{"compound": "NaBaBiCl6", "space_group": "P312", "method": "r2SCAN+rVV10", "highest vibration at Γ, without the longitudinal shift [cm⁻¹]": 261, "strongest Raman line between 120 and 400 cm⁻¹ [cm⁻¹]": 261, "scattering efficiency of the strongest Raman line between 120 and 400 cm⁻¹ [10⁻⁹ per cm and steradian]": 142.2, "scattering efficiency of all the Raman lines between 120 and 400 cm⁻¹, longitudinal ones aside [10⁻⁹ per cm and steradian]": 393.9, "share of the strongest Raman line between 120 and 400 cm⁻¹ in the spectrum's area [%]": 24}
{"compound": "Y₅In₃", "space_group": "P6₃/mcm, #193", "system": "wavelength: 633, thickness: 10", "method": "r2SCAN meta-GGA", "least plasma energy over polarisations [eV]": 1.60, "reflectance at 633 nm [%]": 58, "plasmonic quality −ε1/ε2 at 633 nm": 0.26, "lightness L*": 77, "redness a*": 4, "yellowness b*": 12}